Computed values

IrNi3B2 (C2/m), (110) surface, 10.1 Å film / HLE17 / calculated energy gap 0.00 eV